Q: What does MACE-MPA-0 (machine-learned potential) give for Hf₂ZrCo₄Si₄ (Immm)?
A: The V/N is 14.1 Å^3/atom.

Task: estimate the optB88-vdW result for a neutral hafnium-site vacancy in HfRuRhIn (F4̄3m) (supercell size: 32 atoms).
Answer: electronic density of states near the Fermi level (within about 0.4 eV) 0.424 states/eV per atom

Task: estimate the DFT (r2SCAN) result for phosphorus substituting for antimony in In₃Ga₃As₅Sb (Pmm2) (1 of 4 replaced).
Answer: ΔE_sub -0.55 eV

Task: estimate the DFT (r2SCAN) result for a (110) slab of NbMoCr₂C₂ (P4mm) (8.6 Å slab).
Answer: mean NN distance 2.010 Å, slab thickness between the outermost nuclei 6.893 Å and shortest interatomic distance d_min 1.934 Å

Q: What does MS1 give for a sheet of IrPt2S6 (C2/m) (1 layer)?
A: The electronic density of states near the Fermi level (within about 0.2 eV) is 0.645 states/eV per atom.

Task: estimate the DFT (r2SCAN) result for the (001) surface of ScVO3 (Pnma) (7.5 Å film).
Answer: E_surf 1.66 J/m²

Task: estimate the r2SCAN+rVV10 result for platinum substituting for nickel (4-fold site) in Y₂Ni₃MnGe₄ (C222) (1 of 9 replaced) (remark: not the ground state).
Answer: electronic density of states near the Fermi level (within about 0.4 eV) 0.439 states/eV per atom, spin polarisation near the Fermi level -0.78 %, total spin magnetic moment of the cell 11.05 μ_B and highest spin magnetic moment among all atomic sites 3.746 μ_B

Q: What does mTASK give for Ti₃MnCr₄ (Im3̄m)?
A: The electronic density of states near the Fermi level (within about 0.4 eV) is 1.262 states/eV per atom.